[DFT-r2SCAN] Co2GeSi (P21), (10-1) surface, no spin: surface energy = 1.7 J/m2
[DFT-PBEsol] AlTi6O3 (P63/mmc), (0001) surface: surface energy = 1.9 J/m2
[DFT-r2SCAN] ordered W₀.₅Mo₀.₅B₄ (P-6m2), (20-23) surface: surface energy = 3.3 J/m2
[DFT-r2SCAN] Sr5Si2N6 (C2/c), (11-1) surface: surface energy = 0.9 J/m2
[DFT-PBEsol] barium hafnium nitride (BaHf₂N₃) (P-3m1), (01-13) surface: surface energy = 1.2 J/m2
[DFT-r2SCAN] Mn3Cu (P4/nmm), (001) surface: surface energy = 1.9 J/m2
[DFT-r2SCAN] inverse spinel NiFe₂O₄ (P4₁22), (210) surface: surface energy = 1.5 J/m2
[DFT-PBEsol] actinium ruthenium germanide (AcRu₂Ge₂) (I4/mmm), (001) surface, alternative slab cut: surface energy = 1.3 J/m2
[DFT-r2SCAN] beryllium sulfide (BeS) (R3m), (11-20) surface: surface energy = 0.6 J/m2
[DFT-r2SCAN] silver gold selenide (AgAuSe) (C2/m), (11-1) surface: surface energy = 0.3 J/m2
[DFT-PBEsol] beta-Li₃VO₄, (120) surface: surface energy = 0.5 J/m2
[DFT-r2SCAN] niobium nitride (Nb₂N₃) (Fddd), (013) surface: surface energy = 1.0 J/m2
[DFT-r2SCAN] tetragonal Cr₂B, (312) surface, spin-unpolarized: surface energy = 3.8 J/m2
[DFT-r2SCAN] barium strontium bismuth iodide (BaSr₂BiI₃) (P4/mmm), (001) surface: surface energy = 0.2 J/m2
[DFT-r2SCAN] SrNiGa3 (I4mm), (112) surface, no spin: surface energy = 0.9 J/m2
[DFT-r2SCAN] thulium aluminum germanide (TmAl₂Ge₂) (P6₃/mmc), (0001) surface: surface energy = 0.7 J/m2